Calculated properties

RhAgTe4 [P2/m]
functional: SevenNet-0 (machine-learned potential)
lowest optical phonon at the zone centre (negative if imaginary): 28.89 cm⁻¹

LaNi4In6 [I-42m]
functional: GGA-PBEsol
lowest optical phonon at the zone centre (negative if imaginary): 47.84 cm⁻¹

YFe4As2 [P42/mnm]
functional: MACE-MPA-0 (machine-learned potential)
lowest optical phonon at the zone centre (negative if imaginary): 69.11 cm⁻¹

MgZrCo [Cmcm]
functional: EAM (force field)
remark: doubtful: it relaxed to a cell whose proportions differ from the given one's by over 8%
lowest optical phonon at the zone centre (negative if imaginary): 96.18 cm⁻¹

LaPtAuAl2 [P4/nmm]
functional: PET-OMAD-S (machine-learned potential)
lowest optical phonon at the zone centre (negative if imaginary): 47.39 cm⁻¹

Zr2VSi2 [P4/mbm]
functional: MACE-MPA-0 (machine-learned potential)
lowest optical phonon at the zone centre (negative if imaginary): 47.26 cm⁻¹

BaAg2SiS2Te2 [C2]
functional: GGA-PBEsol
lowest optical phonon at the zone centre (negative if imaginary): -35.94 cm⁻¹

CoPt2Cu [R-3m]
functional: EAM (force field)
lowest optical phonon at the zone centre (negative if imaginary): 51.48 cm⁻¹

KRuTeO6 [P312]
functional: GGA-PBEsol
remark: not the ground state
lowest optical phonon at the zone centre (negative if imaginary): 101.7 cm⁻¹

MgSnN2 [I-42d]
functional: MACE-MPA-0+D3(BJ) (machine-learned potential)
lowest optical phonon at the zone centre (negative if imaginary): 141.5 cm⁻¹

Fe2PdNi [I4/mmm]
functional: r²SCAN
lowest optical phonon at the zone centre (negative if imaginary): 153.5 cm⁻¹

SrRu2O6 [P63/mcm]
functional: GGA-PBEsol
lowest optical phonon at the zone centre (negative if imaginary): 56.50 cm⁻¹

Ca2Ni [Pnma]
functional: MACE-MPA-0 (machine-learned potential)
lowest optical phonon at the zone centre (negative if imaginary): 27.99 cm⁻¹

NiAuIn4 [P4/mmm]
functional: PET-OMat-S (machine-learned potential)
lowest optical phonon at the zone centre (negative if imaginary): 68.76 cm⁻¹

ordered In0.5Ga1.5NAs [P3m1]
functional: r²SCAN
lowest optical phonon at the zone centre (negative if imaginary): 34.68 cm⁻¹

MgAg4Al2 [R-3m]
functional: PET-OMat-S (machine-learned potential)
lowest optical phonon at the zone centre (negative if imaginary): 54.68 cm⁻¹